{"formula": "monoclinic ordered Mg0.2Cd0.8Se0.4Te0.6", "sg": "Cm, No. 8", "case": "neutral cadmium vacancy (next to 3 Se and 1 Te), 30-atom cell, chemical potentials of the pure elements", "xc": "r2SCAN", "E_f [eV]": 3.69}
{"formula": "orthorhombic SnS", "sg": "Cmc21, No. 36", "case": "nanosheet, 5-layer slab", "measured": "SnS (Pnma): ionisation energy = 4.71 eV (single crystal, 300 K, XPS)", "xc": "r²SCAN+rVV10", "ionisation energy [eV]": 4.77}
{"formula": "orthorhombic RbPS3", "sg": "Immm, No. 71", "case": "(110) surface plane, thickness t = 10.7 Å", "xc": "LDA", "remark": "doubtful: it includes the strain energy of another functional's geometry", "surface formation energy [J/m^2]": 0.13}
{"formula": "cubic IrRaNaH6", "sg": "F-43m, No. 216", "xc": "PET-MAD-S 1.6 (machine-learned potential)", "longitudinal wave speed cL in a polycrystal [km/s]": 2.638, "polycrystalline transverse sound velocity [km/s]": 0.944, "Debye temperature (elastic) [K]": 132.2}